Simulation summary

| compound | symmetry | functional | remark | average ε∞ |
|---|---|---|---|---|
| trigonal ordered Cd0.5Zn0.5Se | P3m1 | DFT-PBEsol | doubtful | 7.674 |